Calculated properties

| formula | symmetry | system | functional | min. E_g^dir (G0W0, r2SCAN start) [eV] | E_g,dir − E_g (G0W0 on r2SCAN) [eV] |
|---|---|---|---|---|---|
| triclinic Al2Si3O8F2 | P1 | start: r²SCAN | G₀W₀@r2SCAN | 9.58 | 0.00 |
| monoclinic Te7SCl2 | Cm | start: r²SCAN | G₀W₀@r2SCAN | 1.82 | 0.31 |